1. Sr15CaSc32O64 (Fmm2): HSE06 theoretical band gap with spin-orbit coupling 4.46 eV
2. Sc24In7GaS48 (R3): r2SCANh theoretical band gap with spin-orbit coupling 2.25 eV, density 3.41 g/cm³, energy above competing phases 53 meV/atom
3. Sr24TaNb15O64 (R3m): HSE06 theoretical band gap with spin-orbit coupling 5.82 eV
4. Zn32Ta15AsO72 (P3): HSE06 theoretical band gap with spin-orbit coupling 4.75 eV
5. TlLa7Nb24O72 (Cm): HSE06 theoretical band gap with spin-orbit coupling 3.22 eV
6. Ba8LuCr7F40 (P1): r2SCAN+U theoretical band gap with spin-orbit coupling 3.82 eV
7. Ba24Cr7MoO48 (Cm): HSE06 theoretical band gap with spin-orbit coupling 1.87 eV
8. YBi17Sc6O36 (P1): r2SCANh theoretical band gap with spin-orbit coupling 3.26 eV, density 7.81 g/cm³, energy above competing phases 71 meV/atom
9. PbCd24Be7O32 (Cm): HSE06 theoretical band gap with spin-orbit coupling 1.11 eV, density 6.64 g/cm³, energy above competing phases 89 meV/atom
10. Ba24Bi15VO64 (R3m): HSE06 theoretical band gap with spin-orbit coupling 3.02 eV
11. Cu24P8OSe16S15 (P1): r2SCANh theoretical band gap with spin-orbit coupling 1.61 eV, density 4.90 g/cm³, energy above competing phases 34 meV/atom
12. La8Ti8Sb7PO48 (P312): HSEsol theoretical band gap with spin-orbit coupling 4.60 eV, density 5.57 g/cm³, energy above competing phases 45 meV/atom
13. Mg24Zn4Ni3GeO32 (I4/mmm): r2SCAN+U theoretical band gap with spin-orbit coupling 1.61 eV
14. ordered Ga0.875Al0.125As (F-43m): HSE06+D3 theoretical band gap with spin-orbit coupling 1.60 eV, density 5.24 g/cm³, energy above competing phases 3 meV/atom
15. Ca8Ti15SnO40 (Cm): r2SCANh theoretical band gap with spin-orbit coupling 4.31 eV, density 3.64 g/cm³, energy above competing phases 41 meV/atom
16. Gd7ScMo12O48 (Cm): HSE06 theoretical band gap with spin-orbit coupling 4.93 eV
17. ZrSnO4 (Cmmm), temperature: 300, carriers: electrons, doping: 19: r2SCAN theoretical band gap with spin-orbit coupling 2.84 eV
18. Pb5Zr4TiO15 (Cm): HSE06 theoretical band gap with spin-orbit coupling 3.79 eV, density 7.84 g/cm³, energy above competing phases 41 meV/atom
19. Ag4In3(AsSe6O24)(SeO4)2 (C2/m): r2SCANh theoretical band gap with spin-orbit coupling 2.81 eV, density 4.75 g/cm³, energy above competing phases 46 meV/atom
20. Mg8Cd7SnTe4Se12 (P1): HSEsol theoretical band gap with spin-orbit coupling 1.44 eV, density 4.64 g/cm³, energy above competing phases 78 meV/atom